Calculated properties

RbO4I [#216], 6 GPa; DFT (PBE) (remark: doubtful); mean distance to the nearest neighbour 2.053 Å